Computed values

r²SCAN+rVV10 gives In2BSbAs2 in Imm2 a density of states within about 0.2 eV of the Fermi level of 0.112 states/eV per atom.
r²SCAN+D3(BJ) gives In4Sb2Se9 in Cm (remark: doubtful: the gap is so narrow that the bands may be inverted) a hole mass (harmonic mean over directions) of 0.497 m_e.
r²SCAN+D3(BJ) gives Kr in P63/mmc (remark: doubtful: two programs disagree under rev-vdW-DF2) a volume of 45 Å³/atom.
BEEF-vdW predicts that NpRh2Ge2 in I4/mmm (remark: doubtful: the cells may be in different spin or electronic states, so their differences needn't come from the stated change) has a volume of 18 Å³/atom.
hybrid DFT (HSE06) predicts that ordered HgSn0.5Ge0.5P2 in I-4 has a calculated band gap of 0.6 eV.
PET-OMat-S (machine-learned potential) predicts that SmIr3B in Pm-3m has a volume of 15 Å³/atom.
MACE-MPA-0 (machine-learned potential) predicts that Pt2CoAl3 in P4/mmm (remark: without LO-TO splitting) has a top optical phonon of 319 cm-1.
DFT (PBEsol) gives TiRhCoIn in I-4m2 a volume of 14 Å³/atom.